{"compound": "Al2YN3", "space_group": "#156", "method": "MACE-MPA-0+D3(BJ) (machine-learned potential)", "formation energy [eV per atom]": -1.29}
{"compound": "TiRuBi2O6", "space_group": "#123", "method": "SevenNet-l3i5 (machine-learned potential)", "formation energy [eV per atom]": -1.36}
{"compound": "ordered Hf0.75Ti0.25O2", "space_group": "#65", "method": "r²SCAN", "formation energy [eV per atom]": -3.64}
{"compound": "In2Li2SeS3", "space_group": "#5", "method": "r2SCAN+D3(BJ)-ATM", "formation energy [eV per atom]": -1.15}
{"compound": "Pb2LaNbO6", "space_group": "P4/mmm", "method": "GGA-PBEsol", "formation energy [eV per atom]": -1.96}
{"compound": "Ti3WSi2Ge2", "space_group": "#6", "method": "PET-OMat-S (machine-learned potential)", "formation energy [eV per atom]": -0.33}
{"compound": "Al2TiHf3C2", "space_group": "#156", "method": "GGA-PBEsol", "formation energy [eV per atom]": -0.71}
{"compound": "Co8FeCrNb2", "space_group": "#186", "method": "GGA-PBE", "formation energy [eV per atom]": -0.01}
{"compound": "Pt4NiCo2Ir", "space_group": "#123", "method": "PET-OMat-S (machine-learned potential)", "formation energy [eV per atom]": 0.09}
{"compound": "Eu2LiNa3Si8", "space_group": "#46", "method": "PBE+U", "formation energy [eV per atom]": -0.16}
{"compound": "tetragonal TiCaO3", "method": "MACE-MPA-0 (machine-learned potential)", "formation energy [eV per atom]": -3.28, "measured": "TiCaO3 (Pnma): formation enthalpy = -397.4 kcal/mol"}
{"compound": "fluorite-type CuAl2", "method": "GGA-PBEsol", "formation energy [eV per atom]": -0.18, "measured": "CuAl2 (I4/mcm): formation enthalpy = -9.75 kcal/mol (298 K)"}
{"compound": "Mg4HfTiSe8", "space_group": "P2221", "method": "r²SCAN", "formation energy [eV per atom]": -1.40}
{"compound": "SnTiPb2O6", "space_group": "#123", "method": "TPSS", "remark": "doubtful: it includes the strain energy of another functional's geometry", "formation energy [eV per atom]": -1.88}
{"compound": "Zn6MgO7", "space_group": "#12", "method": "GGA-PBE", "formation energy [eV per atom]": -1.47}
{"compound": "ZrSeTe", "space_group": "#187", "method": "rev-vdW-DF2", "formation energy [eV per atom]": -0.98}
{"compound": "Pb2Ni2Fe", "space_group": "#62", "method": "GGA-PBE", "formation energy [eV per atom]": 0.24}
{"compound": "α-Si3N4", "method": "DFT-LDA", "formation energy [eV per atom]": -1.48, "measured": "formation enthalpy = -828.9 kJ/mol (α)"}
{"compound": "ordered Sn0.625Si0.375", "space_group": "#156", "method": "r²SCAN", "remark": "doubtful: it includes the strain energy of another functional's geometry", "formation energy [eV per atom]": 0.19}
{"compound": "AlInO3", "space_group": "#12", "method": "MACE-MPA-0 (machine-learned potential)", "formation energy [eV per atom]": -2.42}
{"compound": "WMoGeSi3", "space_group": "Cm", "method": "r²SCAN", "remark": "doubtful: it includes the strain energy of another functional's geometry", "formation energy [eV per atom]": -0.27}
{"compound": "PbSiC2", "space_group": "R3m", "method": "r²SCAN", "remark": "doubtful: it includes the strain energy of another functional's geometry", "formation energy [eV per atom]": 0.75}
{"compound": "In2Sc2YN5", "space_group": "#44", "method": "MACE-MPA-0 (machine-learned potential)", "formation energy [eV per atom]": -0.98}
{"compound": "Ag2CuBi", "space_group": "Pmm2", "method": "SevenNet-l3i5 (machine-learned potential)", "formation energy [eV per atom]": 0.12}